Computed values

Q: What does r2SCAN give for Hf₃Mo₃Sb₂Si (P6̄2m, hexagonal)?
A: The crystallographic density Dx is 11.03 g/cc, the cohesive energy (E_coh) is 5.60 eV/atom and the DOS at the Fermi level is 0.497 per eV per atom.

Q: What does r²SCAN+rVV10 give for HgV2O6 (P-1)?
A: The crystallographic density Dx is 5.71 g/cc, the ΔE vs. competing phases is 29 meV atom⁻¹ and the cohesive energy (E_coh) is 5.15 eV/atom.

Q: What does r²SCAN+rVV10 give for GaI₂Pd₅ (I4/mmm, tetragonal)?
A: The crystallographic density Dx is 8.70 g/cc, the ΔE vs. competing phases is 16 meV atom⁻¹, the cohesive energy (E_coh) is 3.85 eV/atom and the DOS at the Fermi level is 0.32 per eV per atom.

Q: What does r²SCAN+rVV10 give for Cl₆Li₂Ti (C2/m, monoclinic)?
A: The crystallographic density Dx is 2.40 g/cc, the ΔE vs. competing phases is -3 meV atom⁻¹ and the cohesive energy (E_coh) is 3.78 eV/atom.

Task: estimate the r2SCAN result for HgMg₇O₁₈Ta₄ (P3, trigonal).
Answer: crystallographic density Dx 6.86 g/cc, ΔE vs. competing phases 27 meV atom⁻¹ and cohesive energy (E_coh) 6.08 eV/atom

Task: estimate the r²SCAN+rVV10 result for KLaSe₂ (P6₃/mmc, hexagonal).
Answer: crystallographic density Dx 4.36 g/cc, ΔE vs. competing phases 10 meV atom⁻¹ and cohesive energy (E_coh) 4.73 eV/atom

Q: What does r2SCAN give for La₂PbPd₂ (P4/mbm, tetragonal)?
A: The crystallographic density Dx is 9.16 g/cc, the ΔE vs. competing phases is -41 meV atom⁻¹, the cohesive energy (E_coh) is 4.68 eV/atom and the DOS at the Fermi level is 0.52 per eV per atom.

Task: estimate the r2SCAN result for SrLa2Ga2O7 (I4/mmm).
Answer: crystallographic density Dx 6.68 g/cc, ΔE vs. competing phases 13 meV atom⁻¹ and cohesive energy (E_coh) 5.91 eV/atom